Calculated properties

Formula  Space group  System  Theory  Remark  Result
GaPt<sub>2</sub>Zr<sub>2</sub>Sb  I-42d  +2.4% uniaxial strain along [110], other dimensions held  DFT-HSE06  -  calculated VBM–CBM gap 1.27 eV
SnGeSi2O8  Immm  -  PET-OMAD-S (machine-learned potential)  -  isotropic shear modulus μ (Hill approximation) 139.0 GPa; Young's modulus E in the Hill approximation 350.7 GPa; ν<sub>H</sub> 0.261; isotropic aggregate V<sub>P</sub> 8.771 km s⁻¹; transverse elastic wave velocity in the polycrystal 4.987 km s⁻¹; Θ<sub>D</sub> (elastic) 785.0 K
SnCu<sub>2</sub>Te<sub>3</sub>  Imm2  +1.6% biaxial strain in the (001) plane  HSE12s  doubtful  calculated lowest direct bandgap 0.352 eV
ZnMg<sub>3</sub>O<sub>4</sub>  R-3m  +0.8% uniaxial strain along [1-100]  PET-MAD-S 1.6+D3(BJ) (machine-learned potential)  -  average lattice thermal conductivity at room temperature 12.89 W/m·K; phonon thermal conductivity perpendicular to the c-axis at room temperature 15.88 W/m·K; lattice thermal conductivity in the c direction at room temperature 6.907 W/m·K; orientation-averaged phonon thermal conductivity at room temperature for isotopically pure material 13.51 W/m·K
CuCrTa<sub>2</sub>  Fm-3m  -  MACE-MPA-0 (machine-learned potential)  -  volume 14.9 Å³/atom
Sc<sub>2</sub>InYTe<sub>2</sub>  P4mm  -  DFT-HSE06  -  calculated VBM–CBM gap 0.00 eV
SrBa<sub>3</sub>  Fm-3m  -  WC  -  volume 52.5 Å³/atom
Ti<sub>3</sub>C  R-3c  -  DFT-r2SCAN  -  E<sub>form</sub> -0.53 eV atom⁻¹